Calculated properties

tetragonal ZnIn$_{2}$GeAs$_{4}$ [No. 121], temperature: 300, grain: 20, mass of: Zn, mass: 112.4; Boltzmann equation in r²SCAN+rVV10, with Zn's mass set to 112.4; κ$_{l}$,avg (T = 300 K, grain size 20 nm, BTE/r2SCAN, mass of one species altered) 2.19 W/m·K
orthorhombic Mg$_{2}$ZnSeS$_{2}$ [No. 36]; r²SCAN+rVV10; r2SCAN Boltzmann-transport lattice thermal conductivity κ$_{l}$ along the best-conducting direction at room temperature 12.62 W/m·K
cubic AcAlO$_{3}$ [No. 221]; a thermal average over PBEsol's bands (fitted to HSE06's, with spin-orbit coupling); HSE06 conductivity effective mass of electrons 0.437 m₀
monoclinic Be$_{2}$Ge$_{2}$As$_{3}$P(31-1) surface [No. 5]; r²SCAN+rVV10 (remark: may be polar); γ$_{surf}$ 1.22 J m-2
AsSe2 [P21]; r²SCAN+rVV10; net magnetization 0.00 Bohr magnetons per atom
orthorhombic Bi$_{2}$GeO$_{5}$(311) surface [No. 36]; r²SCAN+rVV10; γ$_{surf}$ 0.96 J m-2
orthorhombic Ca(N$_{3}$)$_{2}$ [No. 70]; r²SCAN with independent particles and HSE06's gap; Abbe's number 24.1; polarization anisotropy of the absorption onset 0.14 eV; ε$_{∞}$ (IPA) 3.71; maximum theoretical power conversion efficiency (PCE) of a solar absorber layer 500 nm thick 0.0 %; abs. coeff. (589 nm) 0.00 per μm
chalcopyrite LiInTe$_{2}$(101) surface; r²SCAN; γ$_{surf}$ 0.36 J m-2